Simulation summary

compound; space group; theory; remark; result
PtAgSn6; R-3, rhombohedral; DFT-PBEsol; -; density of states within about 0.2 eV of the Fermi level 0.446 states/eV per atom
Fe3Au5; P2/m, monoclinic; hybrid DFT (HSE06); not the ground state; calculated band gap 0.00 eV
LaFeSe3; Pnma, orthorhombic; hybrid DFT (HSE06); -; net moment 0.61 μB/atom
Cr2NbWN4; P3m1, trigonal; optB88-vdW; -; density of states within about 0.2 eV of the Fermi level 0.404 states/eV per atom